compound & symmetry & theory & result \\
\hline
hexagonal ScGaO3 & P63cm & r2SCAN & mean Bader basin volume (Sc) 8.3 Å³; mean Bader basin volume (Ga) 7.9 Å³; mean Bader basin volume (O) 12.7 Å³ \\
Ba2Pd4AuIn3 & P-4m2 & r2SCAN & mean Bader basin volume (Ba) 26.5 Å³; mean Bader basin volume (Pd) 24.3 Å³; mean Bader basin volume (Au) 25.8 Å³; mean Bader basin volume (In) 22.2 Å³ \\
hexagonal Sc4C2BiP & P-6m2 & r2SCAN & mean Bader basin volume (Sc) 10.5 Å³; mean Bader basin volume (C) 18.8 Å³; mean Bader basin volume (Bi) 34.8 Å³; mean Bader basin volume (P) 25.1 Å³ \\
NbMnRuAl & F-43m & r2SCAN & mean Bader basin volume (Nb) 14.1 Å³; mean Bader basin volume (Mn) 13.4 Å³; mean Bader basin volume (Ru) 22.9 Å³; mean Bader basin volume (Al) 8.7 Å³ \\
tetragonal K2SCl4 & I4/mmm & r2SCAN+rVV10 & mean Bader basin volume (K) 20.6 Å³; mean Bader basin volume (S) 23.6 Å³; mean Bader basin volume (Cl) 31.3 Å³ \\
rhombohedral HfCu4ZnAl2 & R-3m & r2SCAN & mean Bader basin volume (Hf) 14.1 Å³; mean Bader basin volume (Cu) 16.7 Å³; mean Bader basin volume (Zn) 12.4 Å³; mean Bader basin volume (Al) 8.9 Å³ \\
monoclinic Tl3BiTe & P21/m & r2SCAN+rVV10 & mean Bader basin volume (Tl) 31.3 Å³; mean Bader basin volume (Bi) 36.0 Å³; mean Bader basin volume (Te) 39.6 Å³ \\
Ra2Pu2O7 & Imma & r2SCAN+U & mean Bader basin volume (Ra) 27.7 Å³; mean Bader basin volume (Pu) 15.1 Å³; mean Bader basin volume (O) 15.5 Å³ \\
monoclinic Na3BP2O8 & C2/c & r2SCAN & mean Bader basin volume (Na) 8.7 Å³; mean Bader basin volume (B) 1.1 Å³; mean Bader basin volume (P) 2.9 Å³; mean Bader basin volume (O) 16.3 Å³ \\
orthorhombic Ta6Cr3Fe3C2 & Imm2 & r2SCAN & mean Bader basin volume (Ta) 14.3 Å³; mean Bader basin volume (Cr) 12.5 Å³; mean Bader basin volume (Fe) 13.7 Å³; mean Bader basin volume (C) 11.0 Å³ \\
orthorhombic Hf5Ti & Imm2 & r2SCAN & mean Bader basin volume (Hf) 22.3 Å³; mean Bader basin volume (Ti) 16.5 Å³ \\
CdH2SCl2 & Cmc21 & r2SCAN+rVV10 & mean Bader basin volume (Cd) 17.6 Å³; mean Bader basin volume (H) 5.2 Å³; mean Bader basin volume (S) 25.4 Å³; mean Bader basin volume (Cl) 30.1 Å³ \\